Computed values

According to r2SCAN on r2SCAN+rVV10 geometries, a surface Ga atom (bonded to 4 O, and to N of the adsorbate; 2.3 Å below the adsorbate-free surface's top heavy atom) beside intact adsorbed NH3 on amorphous InGaZnO4 surface with OH at an areal density of 6.9 nm⁻² (θ = 0.86 nm⁻²) (remark: one small patch, and a learned potential made the glass; the surface is metastable, as it has a lower form) has a ground-state Bader charge of Ga of 1.92 e and a QTAIM charge of Ga in the presence of the core hole, including the hole's charge of 2.30 e.